DFT results

bare NiAl(110), N atom (bonded to 2 C and Si, and to Al of the surface) of intact adsorbed SiH2(NMe2)2, coverage 1.08 per nm² by RPBE ΔSCF on r2SCAN+rVV10 geometries (remark: its lab check passed, but had no case like this) → N 1s binding energy (referenced to the Fermi level, calibrated to one measured line) 399.34 eV
β-Si3N4(0001) with 6.0 NH2 and 6.0 NH per nm², N atom (in BClH2N; bonded to 2 H and B; donating an H bond to N) of the adsorbed product of the step N-BCl2* + NH3 → N-BCl(NH2)* + HCl (earlier: BCl3 binds at N-H and loses Cl as HCl), coverage 0.67 per nm² by HSE06 ΔSCF on r2SCAN+rVV10 geometries (remark: its lab check passed, but had no case like this; the product may have lower forms) → N 1s binding energy (referenced to the vacuum level of the adsorbate-free surface, calibrated to one measured line) 402.53 eV, N 1s chemical shift referenced to the substrate's own N 1s line 2.09 eV